DFT results

Q: What does HSE06 on r²SCAN geometries give for an In atom (with a share of the trapped electrons; neighbours O at 2.16, 2.18, 2.19 and 2.27 Å; nearest metal In at 2.83 Å; 2.3 Å from the defect) at an O vacancy holding one H (charge -1; as H on metal; the missing O was bonded to 3 In and 1 Zn; nearest metals In at 1.9 Å, Zn at 2.2 Å, In at 2.3 Å, In at 2.5 Å and Ga at 3.2 Å) in amorphous InGaZnO_x (In/Ga/Zn molar ratio 4/1/1) (remark: such values missed their lab check, which had only other elements; a learned potential made the glass; it may ionize in a larger cell; metals trap two of the electrons, and in HSE06 such forms are almost never as stable as charge +1)?
A: The quadrupole coupling C_Q of ¹¹⁵In is -274 MHz and the field-gradient asymmetry η is 0.81.